Calculations on an ordered monolayer of the sulfonic acid C18H38O3S (R-SO3H → RSO3* + ½ H2, R = octadecyl) on bare Co(0001) surface (1-molecule cell, 4.76 molecules/nm²) with BEEF-vdW on rev-vdW-DF2 geometries (remark: not checked against measurements; uncertain by about 0.2 μB) yield a change in the ferromagnetic slab's spin moment on coating of 0.1 μB per molecule.